Calculations on aqueous-phase oxidation of the germanium–hydrogen bond of GeH(GeH3)(OH)-H, a cluster representing germanium, by peroxyacetic acid (single-step oxidation in 1 M etchant, 3 extra water molecules treated explicitly) with ωB97M-V/C-PCM//B3LYP-D4 (remark: this method missed its lab check) yield a G(reactant complex) − G(separated reactants) at 25 °C of 24.3 kJ mol⁻¹ and a G(product complex) − G(separated reactants) at 25 °C of -355.2 kJ mol⁻¹.

With PBE0-D3(BJ)/SMD//B3LYP-D4, we obtain for H2O2 oxidation of the Si–H bond of the Si model cluster SiH(SiH3)2–H in water (multistep oxidation in 1 M etchant with 3 extra explicit solvent waters) (remark: this method missed its lab check) a G(reactant complex) − G(separated reactants) at 25 °C of 30.1 kJ mol⁻¹, a ΔG_IM relative to the sum of the isolated reactants (adduct intermediate, T = 25 °C) of 103.6 kJ mol⁻¹, a ΔG(isolated reactants → TS2) at 25 °C (H-O forms while Si-H and O-O break in TS2) of 132.1 kJ mol⁻¹ and a G(product complex) − G(separated reactants) at 25 °C of -382.8 kJ mol⁻¹.

Calculations on the aqueous cleavage of the Si-N bond of Si(NH2)2(OH)-NHSiH3 (a cluster model of silicon nitride) by HO2⁻ (keeping its O-O bond) (microsolvated by 3 extra waters, 1 mol/L etchant, associative route) with PBE0-D3(BJ)/SMD//B3LYP-D4 (remark: this method missed its lab check) yield a G(reactant complex) − G(separated reactants) at 25 °C of -6.2 kJ mol⁻¹, a G_rel of the 1st TS (forming Si–O bond, 25 °C, zero at separated reactants) of 45.2 kJ mol⁻¹, a Gibbs free energy at 25 °C of adduct intermediate Int1 referenced to the infinitely separated reactants of -3.0 kJ mol⁻¹, a free energy of intermediate 2 (an adduct) with respect to the isolated reactants at 25 °C of 27.8 kJ mol⁻¹, a relative Gibbs energy of TS3 (Si-N scission, 25 °C, separated reactants = 0) of 45.6 kJ mol⁻¹ and a G(product complex) − G(separated reactants) at 25 °C of -10.6 kJ mol⁻¹.

Calculations on the aqueous cleavage of the In-O bond of [In(OH)3-OSi(OH)3]⁻ (a cluster model of a silicate of In) by HF with H3O⁺ (reactants plus 3 explicit H2O, preformed etchant complex conc. 1 M, incoming group attaches to the metal first) with ωB97M-V/SMD//B3LYP-D4 (remark: this method missed its lab check; includes the metal's uptake of water; the metal may hold too few waters; forms with a further bridge, which can be much lower, were left out) yield a G(reactant complex) − G(separated reactants) at 25 °C of -86.0 kJ mol⁻¹, a G_rel of the 1st TS (forming In–F bond, 25 °C, zero at separated reactants) of -72.3 kJ mol⁻¹, a Gibbs free energy at 25 °C of intermediate Int1 (after the metal binds a new ligand other than water, before bond cleavage) referenced to the infinitely separated reactants of -108.3 kJ mol⁻¹, a Gibbs free energy of TS2 (2 H transfers) relative to the separated reactants at 25 °C of -79.0 kJ mol⁻¹, a ΔG of the second intermediate vs. separated reactants (bond intact, new ligand other than H2O on the metal, 25 °C) of -85.7 kJ mol⁻¹ and a relative Gibbs energy of TS3 (In-O scission, 25 °C, separated reactants = 0) of -71.8 kJ mol⁻¹.

With LC-ωPBE-D3(BJ)/SMD//B3LYP-D4, we obtain for OH⁻-mediated Si–O bond scission in the SiO2 model cluster SiF3-OSi(OH)2F in water (microsolvated by 3 extra waters, 1 mol/L etchant, associative route) (remark: this method missed its lab check) a G(reactant complex) − G(separated reactants) at 25 °C of -27.9 kJ mol⁻¹, a Gibbs free energy at 25 °C of adduct intermediate Int1 referenced to the infinitely separated reactants of -33.9 kJ mol⁻¹, a Gibbs free energy of TS2 (2 H transfers) relative to the separated reactants at 25 °C of -37.6 kJ mol⁻¹, a free energy of intermediate 2 (an adduct) with respect to the isolated reactants at 25 °C of -93.6 kJ mol⁻¹, a ΔG(isolated reactants → TS3) at 25 °C with the Si-O bond forming in TS3 of -51.8 kJ mol⁻¹ and a G_rel of the 3rd intermediate (adduct, T = 25 °C, zero at isolated reactants) of -64.6 kJ mol⁻¹.

With PBE0-D3(BJ)/SMD//B3LYP-D4, we obtain for acidic Zr–O hydrolysis (cluster: ZrF3-OZr(OH)3, model for: ZrO2, etchant: aq. H3O⁺) (hydrolysis reaction, 3 additional explicit waters, etchant concentration 1 mol/L) (remark: this method missed its lab check; includes the metal's uptake of water; the metal may hold too few waters; forms with a further bridge, which can be much lower, were left out) a G(reactant complex) − G(separated reactants) at 25 °C of -89.0 kJ mol⁻¹, a Gibbs energy of the activated complex for zirconium–oxygen bond rupture minus that of the isolated reactants at 25 °C of -41.9 kJ mol⁻¹ and a G(product complex) − G(separated reactants) at 25 °C of -67.2 kJ mol⁻¹.

With ωB97M-V/SMD//B3LYP-D4, we obtain for the aqueous oxidation of the Si-Si bond of SiH3-SiH3 (a cluster model of silicon) by HO2⁻ (multistep oxidation in 1 M etchant with 3 extra explicit solvent waters) (remark: this method missed its lab check) a G(reactant complex) − G(separated reactants) at 25 °C of 26.9 kJ mol⁻¹, a G_rel of the 1st TS (forming Si–O bond, 25 °C, zero at separated reactants) of 31.6 kJ mol⁻¹, a free energy ΔG_int at 25 °C of the reaction intermediate prior to bond scission relative to the free reactants of 20.1 kJ mol⁻¹, a Gibbs free energy of TS2 (Si–O bond formation, Si–Si and O–O bond cleavage) relative to the separated reactants at 25 °C of 50.9 kJ mol⁻¹ and a G(product complex) − G(separated reactants) at 25 °C of -506.8 kJ mol⁻¹.

Calculations on borosilicate glass B-O scission by H2PO4⁻ (aqueous, cluster model B(OH)2-OSi(OH)3) (microsolvated by 3 extra waters, 1 mol/L etchant, associative route) with PBE0-D3(BJ)/SMD//B3LYP-D4 (remark: this method missed its lab check) yield a G(reactant complex) − G(separated reactants) at 25 °C of -12.5 kJ mol⁻¹, a G_rel of the 1st TS (forming B–O bond, 25 °C, zero at separated reactants) of 18.9 kJ mol⁻¹, a Gibbs free energy at 25 °C of adduct intermediate Int1 referenced to the infinitely separated reactants of 6.5 kJ mol⁻¹, a free energy of intermediate 2 (an adduct) with respect to the isolated reactants at 25 °C of 31.9 kJ mol⁻¹ and a G(product complex) − G(separated reactants) at 25 °C of -0.1 kJ mol⁻¹.

Calculations on acidic Si–O hydrolysis (cluster: Si(OH)3-OSiH3, model for: SiO2, etchant: aq. H3O⁺) (1 further explicit water, etchant at 1 mol/L, associative path) with r²SCAN-D4/SMD//B3LYP-D4 (remark: this method missed its lab check; with so few waters the separated reactants lie too high, so the etchant seems too reactive) yield a G(reactant complex) − G(separated reactants) at 25 °C of 20.4 kJ mol⁻¹, a ΔG_IM relative to the sum of the isolated reactants (adduct intermediate, T = 25 °C) of 80.0 kJ mol⁻¹ and a G(product complex) − G(separated reactants) at 25 °C of 47.4 kJ mol⁻¹.

Calculations on the cleavage of the Ti–O bond by H3PO4 in water for the Ti(OH)2F-OTi(OH)3 cluster model of TiO2 (3 additional explicit water molecules, 1 M etchant, pathway in which the metal first binds the incoming group) with r²SCAN-D4/SMD//B3LYP-D4 (remark: this method missed its lab check; includes the metal's uptake of water; the metal may hold too few waters; forms with a further bridge, which can be much lower, were left out) yield a G(reactant complex) − G(separated reactants) at 25 °C of -7.6 kJ mol⁻¹, a G_rel of the 1st TS (forming Ti–O bond, 25 °C, zero at separated reactants) of -4.5 kJ mol⁻¹, a Gibbs free energy at 25 °C of intermediate Int1 (after the metal binds a new ligand other than water, before bond cleavage) referenced to the infinitely separated reactants of -36.7 kJ mol⁻¹, a free energy of the hydrogen-transfer transition state TS2 with respect to the isolated reactants at 25 °C of -6.7 kJ mol⁻¹, a ΔG of the second intermediate vs. separated reactants (bond intact, new ligand other than H2O on the metal, 25 °C) of -17.1 kJ mol⁻¹ and a G(product complex) − G(separated reactants) at 25 °C of 0.2 kJ mol⁻¹.

With LC-ωPBE-D3(BJ)/SMD//B3LYP-D4, we obtain for acidic In–P hydrolysis (cluster: InCl2(H2O)-PH2, model for: InP, etchant: aq. H3O⁺) (hydrolysis reaction, 3 additional explicit waters, etchant concentration 1 mol/L) (remark: this method missed its lab check; includes the metal's uptake of water; the metal may hold too few waters) a G(reactant complex) − G(separated reactants) at 25 °C of 28.1 kJ mol⁻¹, a ΔG‡ of the first step (H transfer) measured from the separated reactants at 25 °C of 62.6 kJ mol⁻¹, a relative Gibbs free energy of the intermediate at 25 °C (bond not yet cleaved, nothing new on the metal centre apart from water, separated reactants = 0) of -4.4 kJ mol⁻¹, a ΔG(isolated reactants → transition state 2) for cleavage of the In–P bond at 25 °C of 15.7 kJ mol⁻¹ and a G(product complex) − G(separated reactants) at 25 °C of 5.6 kJ mol⁻¹.

With r²SCAN-D4/SMD//B3LYP-D4, we obtain for the aqueous cleavage of the Si-Ge bond of Si(GeH3)(OH)2-GeH3 (a cluster model of SiGe) by NH3 (3 further explicit waters, etchant at 1 mol/L, associative path) (remark: this method missed its lab check) a G(reactant complex) − G(separated reactants) at 25 °C of 5.9 kJ mol⁻¹, a G_rel of the 1st TS (forming Si–N bond, 25 °C, zero at separated reactants) of 46.0 kJ mol⁻¹, a Gibbs free energy at 25 °C of adduct intermediate Int1 referenced to the infinitely separated reactants of 41.4 kJ mol⁻¹, a relative free energy of the bond-cleaved second intermediate bearing a new group on its center (25 °C, sum of isolated reactants set to zero) of 64.0 kJ mol⁻¹, a Gibbs free energy of TS3 (H transfer) relative to the separated reactants at 25 °C of 58.2 kJ mol⁻¹ and a G(product complex) − G(separated reactants) at 25 °C of -33.3 kJ mol⁻¹.

Calculations on Si-O bond cleavage in Si(OH)3-OH by H3PO4 in aqueous solution (microsolvated by 3 extra waters, 1 mol/L etchant, associative route) with r²SCAN-D4/SMD//B3LYP-D4 (remark: this method missed its lab check) yield a G(reactant complex) − G(separated reactants) at 25 °C of 4.0 kJ mol⁻¹, a G_rel of the 1st TS (forming Si–O bond, 25 °C, zero at separated reactants) of 47.8 kJ mol⁻¹, a Gibbs free energy at 25 °C of adduct intermediate Int1 referenced to the infinitely separated reactants of 42.7 kJ mol⁻¹, a free energy of the hydrogen-transfer transition state TS2 with respect to the isolated reactants at 25 °C of 52.1 kJ mol⁻¹, a free energy of intermediate 2 (an adduct) with respect to the isolated reactants at 25 °C of 40.9 kJ mol⁻¹ and a relative Gibbs energy of TS3 (Si-O scission, 25 °C, separated reactants = 0) of 44.7 kJ mol⁻¹.

With ωB97M-V/SMD//B3LYP-D4, we obtain for H3PO4-assisted hydrolysis of the Si–O bond in the silicon oxynitride cluster model Si(NH2)(OH)2-OSiH3 in aqueous solution (microsolvated by 3 extra waters, 1 mol/L etchant, associative route) (remark: this method missed its lab check) a G(reactant complex) − G(separated reactants) at 25 °C of 1.7 kJ mol⁻¹, a G_rel of the 1st TS (forming Si–O bond, 25 °C, zero at separated reactants) of 13.2 kJ mol⁻¹, a Gibbs free energy at 25 °C of adduct intermediate Int1 referenced to the infinitely separated reactants of 4.2 kJ mol⁻¹, a free energy of intermediate 2 (an adduct) with respect to the isolated reactants at 25 °C of -4.3 kJ mol⁻¹, a G_rel of the 3rd intermediate (adduct, T = 25 °C, zero at isolated reactants) of 16.2 kJ mol⁻¹ and a ΔG(TS4) vs. separated reactants (Si–O cleavage, 25 °C) of 39.1 kJ mol⁻¹.

With ωB97M-V/SMD//B3LYP-D4, we obtain for Si–N bond cleavage in the silicon oxynitride cluster model Si(OSiH3)(NH2)2-NHSiH3 by H3PO4 in aqueous solution (microsolvated by 3 extra waters, 1 mol/L etchant, associative route) (remark: this method missed its lab check) a G(reactant complex) − G(separated reactants) at 25 °C of 7.2 kJ mol⁻¹, a G_rel of the 1st TS (forming Si–O bond, 25 °C, zero at separated reactants) of 12.0 kJ mol⁻¹, a Gibbs free energy at 25 °C of adduct intermediate Int1 referenced to the infinitely separated reactants of -27.0 kJ mol⁻¹, a free energy of the hydrogen-transfer transition state TS2 with respect to the isolated reactants at 25 °C of -21.9 kJ mol⁻¹, a free energy of intermediate 2 (an adduct) with respect to the isolated reactants at 25 °C of -52.6 kJ mol⁻¹ and a ΔG(isolated reactants → TS3) at 25 °C with the Si-O bond forming in TS3 of -32.5 kJ mol⁻¹.

Calculations on Ge-Si bond oxidation in an aqueous medium with HO2⁻ as the oxidant (SiGe represented by a GeH2(SiH3)-SiH3 cluster) (1 further explicit water, etchant at 1 mol/L, multistep oxidation) with r²SCAN-D4/SMD//B3LYP-D4 (remark: this method missed its lab check; with so few waters the separated reactants lie too high, so the etchant seems too reactive) yield a G(reactant complex) − G(separated reactants) at 25 °C of 25.8 kJ mol⁻¹, a G_rel of the 1st TS (forming Si–O bond, 25 °C, zero at separated reactants) of 28.6 kJ mol⁻¹, a free energy ΔG_int at 25 °C of the reaction intermediate prior to bond scission relative to the free reactants of -4.4 kJ mol⁻¹, a Gibbs energy of the second transition state relative to the separated reactants (Ge-O forms, Ge-Si breaks and O-O breaks, 25 °C) of -2.5 kJ/mol and a G(product complex) − G(separated reactants) at 25 °C of -414.5 kJ mol⁻¹.

Calculations on the aqueous cleavage of the Si-O bond of Si(OH)3-OAs(OH)2 (a cluster model of arsenic-doped oxide) by HF (3 further explicit waters, etchant at 1 mol/L, associative path) with LC-ωPBE-D3(BJ)/SMD//B3LYP-D4 (remark: this method missed its lab check) yield a G(reactant complex) − G(separated reactants) at 25 °C of 18.7 kJ mol⁻¹, a G_rel of the 1st TS (forming Si–F bond, 25 °C, zero at separated reactants) of 50.4 kJ mol⁻¹, a ΔG_IM relative to the sum of the isolated reactants (adduct intermediate, T = 25 °C) of 36.7 kJ mol⁻¹, a Gibbs free energy ΔG at 25 °C of the second transition state, in which the Si–O bond breaks and H is transferred, referenced to infinitely separated reactants of 40.6 kJ mol⁻¹ and a G(product complex) − G(separated reactants) at 25 °C of 1.8 kJ mol⁻¹.

Calculations on the aqueous cleavage of the Si-C bond of Si(OH)3-C2H5 (a cluster model of a low-k film, as made or after a plasma) by OH⁻ (microsolvated by 3 extra waters, 1 mol/L etchant, associative route) with DLPNO-CCSD(T)/CBS//B3LYP-D4 plus ωB97M-V/SMD solvation (remark: this method missed its lab check) yield a G(reactant complex) − G(separated reactants) at 25 °C of -2.1 kJ mol⁻¹, a G_rel of the 1st TS (forming Si–O bond, 25 °C, zero at separated reactants) of 52.8 kJ mol⁻¹, a ΔG_IM relative to the sum of the isolated reactants (adduct intermediate, T = 25 °C) of 38.1 kJ mol⁻¹, a Gibbs free energy change ΔG on going from the separated reactants to the second TS (Si–C scission and hydrogen transfer) at 25 °C of 138.0 kJ mol⁻¹ and a G(product complex) − G(separated reactants) at 25 °C of -103.3 kJ mol⁻¹.

With PBE0-D3(BJ)/SMD//B3LYP-D4, we obtain for the aqueous cleavage of the Si-Si bond of SiH(OSiH3)2-SiH3 (a cluster model of silicon's native oxide) by OH⁻ (3 further explicit waters, etchant at 1 mol/L, associative path) (remark: this method missed its lab check) a G(reactant complex) − G(separated reactants) at 25 °C of 42.2 kJ mol⁻¹, a Gibbs free energy at 25 °C of adduct intermediate Int1 referenced to the infinitely separated reactants of 1.2 kJ mol⁻¹, a ΔG(TS2, Si–Si cleavage) vs. separated reactants at 25 °C of 19.3 kJ mol⁻¹, a relative free energy of the bond-cleaved second intermediate bearing a new group on its center (25 °C, sum of isolated reactants set to zero) of -8.9 kJ mol⁻¹ and a G(product complex) − G(separated reactants) at 25 °C of -112.9 kJ mol⁻¹.

Calculations on the aqueous cleavage of the B-O bond of [B(OH)3-OSiH3]⁻ (a cluster model of borosilicate glass) by water (helped by H3PO4) (1 M etchant, +3 explicit H2O, dissociative route) with r²SCAN-D4/SMD//B3LYP-D4 (remark: this method missed its lab check) yield a G(reactant complex) − G(separated reactants) at 25 °C of -30.2 kJ mol⁻¹, a Gibbs energy of the first transition state relative to the separated reactants (B-O breaks and 2 H transfers, 25 °C) of -13.9 kJ/mol, a G_rel of the intermediate (bond cleaved without replacement, T = 25 °C, isolated reactants as zero) of -47.9 kJ mol⁻¹, a G(TS2) − ΣG(isolated reactants) for the B–O bond-forming step at 25 °C of -3.2 kJ mol⁻¹ and a G(product complex) − G(separated reactants) at 25 °C of -10.5 kJ mol⁻¹.

Calculations on the aqueous cleavage of the Si-Si bond of SiH3-SiH3 (a cluster model of silicon) by water (helped by ethylenediamine) (microsolvated by 3 extra waters, 1 mol/L etchant, associative route) with ωB97M-V/C-PCM//B3LYP-D4 (remark: this method missed its lab check) yield a G(reactant complex) − G(separated reactants) at 25 °C of 30.4 kJ mol⁻¹, a Gibbs free energy of the first transition state (Si-O bond formation and H transfer) relative to the separated reactants at 25 °C of 73.7 kJ mol⁻¹, a Gibbs free energy at 25 °C of adduct intermediate Int1 referenced to the infinitely separated reactants of 66.5 kJ mol⁻¹, a ΔG(TS2, Si–Si cleavage) vs. separated reactants at 25 °C of 68.7 kJ mol⁻¹, a relative free energy of the bond-cleaved second intermediate bearing a new group on its center (25 °C, sum of isolated reactants set to zero) of 51.4 kJ mol⁻¹ and a free-energy change for forming the third intermediate (cleaved bond, new group at the reaction centre) from the separated reactants at 25 °C of 52.2 kJ mol⁻¹.

Calculations on the aqueous cleavage of the Si-N bond of Si(NH2)3-N(SiH3)2 (a cluster model of silicon nitride) by NH2OH (by its O) (3 further explicit waters, etchant at 1 mol/L, associative path) with LC-ωPBE-D3(BJ)/SMD//B3LYP-D4 (remark: this method missed its lab check) yield a G(reactant complex) − G(separated reactants) at 25 °C of 19.0 kJ mol⁻¹, a G_rel of the 1st TS (forming Si–O bond, 25 °C, zero at separated reactants) of 68.6 kJ mol⁻¹, a Gibbs free energy at 25 °C of adduct intermediate Int1 referenced to the infinitely separated reactants of -0.6 kJ mol⁻¹, a free energy of the hydrogen-transfer transition state TS2 with respect to the isolated reactants at 25 °C of 29.4 kJ mol⁻¹, a free energy of intermediate 2 (an adduct) with respect to the isolated reactants at 25 °C of 27.4 kJ mol⁻¹ and a ΔG(isolated reactants → TS3) at 25 °C with the Si-O bond forming in TS3 of 64.6 kJ mol⁻¹.

With LC-ωPBE-D3(BJ)/SMD//B3LYP-D4, we obtain for Si–Si bond oxidation in SiHF2-SiH3 (Si cluster model) by aqueous HO2⁻ (multistep oxidation in 1 M etchant with 3 extra explicit solvent waters) (remark: this method missed its lab check) a G(reactant complex) − G(separated reactants) at 25 °C of 19.9 kJ mol⁻¹, a Gibbs free energy at 25 °C of adduct intermediate Int1 referenced to the infinitely separated reactants of 6.5 kJ mol⁻¹, a Gibbs energy of the second transition state relative to the separated reactants (Si-O forms and Si-O breaks, 25 °C) of 24.6 kJ/mol, a Gibbs energy of the second intermediate relative to the separated reactants (with the bond whole, 25 °C) of 9.9 kJ/mol, a G_rel of the 3rd intermediate (adduct, T = 25 °C, zero at isolated reactants) of -44.5 kJ mol⁻¹ and a Gibbs energy of the fourth transition state relative to the separated reactants (Si-O forms, Si-Si breaks and O-O breaks, 25 °C) of 7.7 kJ/mol.

Calculations on the Nb-N bond-breaking reaction in wet etching of an oxidized niobium nitride surface (modeled as the cluster NbO(OH)2-NHNbO(OH)2) by aqueous HF (3 additional explicit water molecules, 1 M etchant, pathway in which the metal first binds the incoming group) with LC-ωPBE-D3(BJ)/SMD//B3LYP-D4 (remark: this method missed its lab check; includes the metal's uptake of water; the metal may hold too few waters; forms with a further bridge, which can be much lower, were left out) yield a G(reactant complex) − G(separated reactants) at 25 °C of -44.1 kJ mol⁻¹, a ΔG(INT) relative to isolated reactants (bond unbroken, new metal-bound group other than H₂O, T = 25 °C) of -100.1 kJ mol⁻¹, a Gibbs free energy ΔG at 25 °C of the second transition state, in which the Nb–N bond breaks and H is transferred, referenced to infinitely separated reactants of -56.5 kJ mol⁻¹ and a G(product complex) − G(separated reactants) at 25 °C of -131.8 kJ mol⁻¹.

With r²SCAN-D4/SMD//B3LYP-D4, we obtain for the aqueous oxidation of the Si-C bond of SiF3-CH3 (a cluster model of a low-k organosilicate) by H2O2 with F⁻ (+3 explicit H2O, [preassociated etchant] = 1 M, stepwise oxidation) (remark: this method missed its lab check) a G(reactant complex) − G(separated reactants) at 25 °C of 24.7 kJ mol⁻¹, a Gibbs free energy of the first transition state (Si-O bond formation and H transfer) relative to the separated reactants at 25 °C of 33.1 kJ mol⁻¹, a ΔG_IM relative to the sum of the isolated reactants (adduct intermediate, T = 25 °C) of 20.3 kJ mol⁻¹, a Gibbs energy of the second transition state relative to the separated reactants (Si-O forms, C-O forms, Si-C breaks, O-O breaks and H transfer, 25 °C) of 80.1 kJ/mol and a G(product complex) − G(separated reactants) at 25 °C of -346.2 kJ mol⁻¹.

With r²SCAN-D4/SMD//B3LYP-D4, we obtain for H2O2-mediated oxidation of the SiGe model compound Si(GeH3)(SiH3)(OH)–H at the Si–H bond in water (multistep oxidation in 1 M etchant with 3 extra explicit solvent waters) (remark: this method missed its lab check) a G(reactant complex) − G(separated reactants) at 25 °C of 16.6 kJ mol⁻¹, a ΔG_IM relative to the sum of the isolated reactants (adduct intermediate, T = 25 °C) of 60.6 kJ mol⁻¹, a G(TS2) − G(separated reactants) for H–O bond making, Si–H and O–O bond breaking and H transfer at 25 °C of 70.3 kJ mol⁻¹ and a G(product complex) − G(separated reactants) at 25 °C of -421.6 kJ mol⁻¹.

Calculations on the aqueous cleavage of the Si-O bond of Si(CH3)3-OSi(OH)3 (a cluster model of a silylated oxide or low-k film) by HF2⁻ with NH4⁺ (direct reaction with 1 M pre-associated etchant without forming an adduct, 3 extra explicit solvent waters) with PBE0-D3(BJ)/SMD//B3LYP-D4 (remark: this method missed its lab check) yield a G(reactant complex) − G(separated reactants) at 25 °C of 9.4 kJ mol⁻¹, a Gibbs free energy of the transition state (Si–F formation, Si–O cleavage and H transfer) relative to the separated reactants at 25 °C of 86.3 kJ mol⁻¹ and a G(product complex) − G(separated reactants) at 25 °C of 16.9 kJ mol⁻¹.

With ωB97M-V/C-PCM//B3LYP-D4, we obtain for the aqueous cleavage of the Ge-O bond of Ge(GeH3)3-OH (a cluster model of germanium) by HF2⁻ (microsolvated by 3 extra waters, 1 mol/L etchant, associative route) (remark: this method missed its lab check) a G(reactant complex) − G(separated reactants) at 25 °C of 22.8 kJ mol⁻¹, a free energy of TS1 with respect to the isolated reactants at 25 °C (Ge–F formation with 2 H transfers) of 61.0 kJ mol⁻¹, a Gibbs free energy at 25 °C of adduct intermediate Int1 referenced to the infinitely separated reactants of 25.3 kJ mol⁻¹, a free energy of the hydrogen-transfer transition state TS2 with respect to the isolated reactants at 25 °C of 45.6 kJ mol⁻¹, a free energy of intermediate 2 (an adduct) with respect to the isolated reactants at 25 °C of 37.7 kJ mol⁻¹ and a Gibbs free energy of the third transition state (Ge–O cleavage with 2 H transfers) relative to the separated reactants at 25 °C of 58.9 kJ mol⁻¹.

Calculations on the aqueous oxidation of the Si-Si bond of Si(OH)F-Si on an edge of a ten-atom cage cut from silicon and capped with H, as on a (100) face (a cluster model of silicon) by peracetic acid (multistep oxidation in 1 M etchant with 3 extra explicit solvent waters) with PBE0-D3(BJ)/SMD//B3LYP-D4 (remark: this method missed its lab check) yield a G(reactant complex) − G(separated reactants) at 25 °C of 13.1 kJ mol⁻¹, a Gibbs free energy of the first transition state (Si-O bond formation and H transfer) relative to the separated reactants at 25 °C of 49.2 kJ mol⁻¹, a ΔG_IM relative to the sum of the isolated reactants (adduct intermediate, T = 25 °C) of 41.1 kJ mol⁻¹, a ΔG(TS2) vs. separated reactants (Si–O formation, Si–Si and O–O scission, H transfer, 25 °C) of 62.0 kJ mol⁻¹ and a G(product complex) − G(separated reactants) at 25 °C of -484.9 kJ mol⁻¹.

With PBE0-D3(BJ)/SMD//B3LYP-D4, we obtain for the aqueous oxidation of the Si-Ge bond of SiH3-GeH3 (a cluster model of SiGe) by peracetic acid (3 further explicit waters, etchant at 1 mol/L, one-step oxidation) (remark: this method missed its lab check) a G(reactant complex) − G(separated reactants) at 25 °C of 22.9 kJ mol⁻¹, a Gibbs energy of the transition state relative to the separated reactants (Si-O forms, Ge-O forms, Si-Ge breaks, O-O breaks and H transfer, 25 °C) of 100.8 kJ/mol and a G(product complex) − G(separated reactants) at 25 °C of -393.0 kJ mol⁻¹.

Calculations on Si–Ge scission by 2 HF(aq) in the Si(GeH3)(OH)2-GeH3 cluster representing SiGe (associative mechanism, 3 additional explicit waters, preformed etchant complex at 1 mol/L) with ωB97M-V/SMD//B3LYP-D4 (remark: this method missed its lab check) yield a G(reactant complex) − G(separated reactants) at 25 °C of 27.7 kJ mol⁻¹, a G_rel of the 1st TS (forming Si–F bond, 25 °C, zero at separated reactants) of 57.8 kJ mol⁻¹, a Gibbs free energy at 25 °C of adduct intermediate Int1 referenced to the infinitely separated reactants of 47.8 kJ mol⁻¹, a ΔG(isolated reactants → transition state 2) for cleavage of the Si–Ge bond at 25 °C of 63.1 kJ mol⁻¹, a relative free energy of the bond-cleaved second intermediate bearing a new group on its center (25 °C, sum of isolated reactants set to zero) of 44.8 kJ mol⁻¹ and a ΔG(TS3, 2 H transfers) vs. separated reactants at 25 °C of 51.3 kJ mol⁻¹.

With ωB97M-V/SMD//B3LYP-D4, we obtain for the aqueous cleavage of the Si-C bond of Si(OH)3-CH2NH2 (a cluster model of a low-k film, as made or after a plasma) by acid hydrolysis with H3O⁺ (3 further explicit waters, etchant at 1 mol/L, associative path) (remark: this method missed its lab check) a G(reactant complex) − G(separated reactants) at 25 °C of -41.7 kJ mol⁻¹, a G_rel of the 1st TS (forming Si–O bond, 25 °C, zero at separated reactants) of -3.5 kJ mol⁻¹, a ΔG_IM relative to the sum of the isolated reactants (adduct intermediate, T = 25 °C) of -3.6 kJ mol⁻¹, a Gibbs energy at 25 °C of the second activated complex (Si–C bond scission and 2 hydrogen transfers) taking the separated reactants as zero of 117.9 kJ mol⁻¹ and a G(product complex) − G(separated reactants) at 25 °C of -151.2 kJ mol⁻¹.